[GGA-PBEsol] CdLuNO (Pmma): frequency of the lowest Γ-point optical mode (negative values denote imaginary frequencies) = 55.25 cm⁻¹